{"formula": "orthorhombic PtCu", "sg": "Pmc2₁", "xc": "PBEsol", "volume [Å^3/atom]": 13}
{"formula": "NbW2Mo4", "sg": "I4mm", "xc": "r2SCAN", "volume [Å^3/atom]": 16}
{"formula": "tetragonal TiCo₃Al₂", "sg": "P4/mmm", "xc": "r2SCAN", "volume [Å^3/atom]": 12}
{"formula": "Cs2RbK2LiBi2", "sg": "R3m", "xc": "PBEsol", "volume [Å^3/atom]": 42}